First-principles data

trigonal ordered In0.5Ga0.5N (P3m1), biaxially strained by -3% in the (11-20) plane / AM05 / atomic volume 13.2 Å3/atom
rhombohedral BiSb3Se4Te2 (R3m) / PET-OMAD-S+D3(BJ) (machine-learned potential) (remark: without LO-TO splitting) / highest-frequency Γ mode without LO–TO splitting 200 cm^-1
hexagonal SbB3N4 (P-6m2) / rev-vdW-DF2 / mass per unit volume 3.840 g/cm3 / average nearest-neighbour interatomic distance 1.737 Å / cell parameter a 3.007 Å / lattice parameter c 11.61 Å / mean bond length between the Sb site and its 3 nearest neighbours 1.736 Å
Hf5N5O2 (C2/m), -1.5% uniaxial strain along [010] / vdW-DF2 / density of states within about 0.4 eV of the Fermi energy 0.114 states/eV per atom / elastic strain energy 3.916 meV atom⁻¹ / uniaxial normal stress (compression negative) -6.815 GPa
rhombohedral Al2NP (R3m) / PBEsol / atomic volume 15.0 Å3/atom
Pb2HfNbO6 (P4/mmm) / PBE / formation energy from the elements -2.26 eV atom⁻¹
monoclinic HfNbV2Se8 (P2/m) / LDA (remark: doubtful: the cells may differ in a second way, such as a distortion that only some of them made, so their differences needn't come from the stated change) / density of states within about 0.4 eV of the Fermi energy 0.628 states/eV per atom / DOS spin polarization near E_F 23.42 % / largest atomic spin magnetic moment 0.832 μB
CoCu (C2/m), C2/m order / EAM (force field) / atomic volume 11.5 Å3/atom
trigonal ordered In0.75Ga0.25Se0.75S0.25 (P3m1), biaxially strained by -1.5% in the (0001) plane / PBE+D3 / computed smallest valence-to-conduction band gap at the same k-point 0.689 eV
tetragonal ordered Ge0.2Si0.8C (I-4m2), uniaxial strain ∥ [110]: +2.4%, transverse dimensions constant / PBEsol / average nearest-neighbour interatomic distance 1.912 Å / shortest Si–X distance (X in the first shell) 1.901 Å / longest Si bond length in the first coordination shell 1.910 Å
orthorhombic NbWMo (Fmm2) / PBEsol / cell parameter a 3.175 Å / unit cell dimension b 4.513 Å / lattice parameter c 13.48 Å / mass per unit volume 12.82 g/cm3 / average nearest-neighbour interatomic distance 2.715 Å / shortest Nb–X distance (X in the first shell) 2.759 Å
MoP (P-6m2), -1% biaxial strain in the (10-10) plane / PBE / lattice parameter c 3.163 Å / mass per unit volume 7.337 g/cm3 / average nearest-neighbour interatomic distance 2.446 Å / shortest Mo–X distance (X in the first shell) 2.446 Å / longest Mo bond length in the first coordination shell 2.454 Å / out-of-plane strain normal to (10-10) 0.825 %; vs experiment: unstrained MoP (WC type, hexagonal, P-6m2): a = 3.23, c = 3.207 Å; unstrained MoP (hexagonal, P-6m2): density 7.34 g/cm³ (298 K)